Formula & Space group & Case & Functional & Result \\
\hline
MgSiAsP & Cc & - & r²SCAN & net magnetic moment 0.0 μB per atom \\
Co2FeGa & Fm-3m & (331) surface & r²SCAN & work function 4.4 eV \\
Cu3Mg2Rh(10-11) surface & R-3m, No. 166 & - & r²SCAN & surface energy 1.5 J/m² \\
NbNi & R-3m, No. 166 & - & r²SCAN & volume 14 Å³ per atom \\
BiZr5(11-23) surface & R32, No. 155 & - & r²SCAN & surface energy 1.4 J/m² \\
PKU-5 (Al4B6O15) & - & - & r²SCAN & formation energy -2.9 eV per atom \\
Heusler Co2MnSn & - & - & PBEsol+DMFT at 600 K with a fixed double counting, paramagnetic & paramagnet's gap by DMFT 0.0 eV; largest instantaneous local moment along one axis by DMFT 3.71 μB; paramagnet's largest lasting local moment along one axis by DMFT 3.56 μB \\
CuKLa2Se4(001) surface & Cmcm, No. 63 & - & r²SCAN+rVV10 & surface energy 0.6 J/m² \\
Ga6Hf3Mn2 & Pmmn, No. 59 & - & r²SCAN & shear modulus 74 GPa; Young's modulus 182 GPa \\
CoGe2La & Cmcm, No. 63 & - & r²SCAN & formation energy -0.7 eV per atom \\
BaBi2InLi & I-4m2, No. 119 & - & r²SCAN+rVV10 & net magnetic moment 0.0 μB per atom \\
H7Sr4 & Pm, No. 6 & - & r²SCAN & density 3.25 g/cm³; energy above competing phases 25 meV/atom; cohesive energy 2.75 eV/atom \\
Mn3Si & Fm-3m & - & r²SCAN & net magnetic moment 0.2 μB per atom \\
BrH3Li4O3 & P2_1/m, No. 11 & - & diffusion Monte Carlo on cohesion (with LDA's fixed nodes) & cohesive energy by diffusion Monte Carlo 3.87 eV per atom \\
antiperovskite Mn3NRh(111) surface & Pm-3m, No. 221 & - & r²SCAN & surface energy 1.9 J/m² \\
BaGa2Ge2Li2 & R-3m, No. 166 & - & r²SCAN & volume 20 Å³ per atom \\